SrInAlSe4 in P4/nbm by GGA-PBEsol => bulk modulus B0 31 GPa
HfSnPtSe6 in R3 by r²SCAN+D3(BJ) => hole effective mass (harmonic mean over directions) 0.563 m_e
LaPdCu4 in Cmmm by r²SCAN (remark: without LO-TO splitting) => highest-frequency Γ mode without LO–TO splitting 259 cm^-1
GaAlBAs3 in Imm2 by revM06 => theoretical electronic band gap 2.80 eV